First-principles data

omega-phase Nb (+3% axial strain in the [11̄00] direction) was studied in r²SCAN, where its unit-cell edge length a equals 4.977 Å, its lattice parameter c equals 2.658 Å, its density equals 8.307 g/cc, its avg. NN distance r_NN equals 2.658 Å, its shortest Nb–neighbor distance in the first coordination shell equals 2.658 Å and its largest Nb–ligand distance in the first coordination shell equals 3.196 Å. In the lab, unstrained Nb (Im-3m) shows a density of 8.55 g/cm³ (298 K).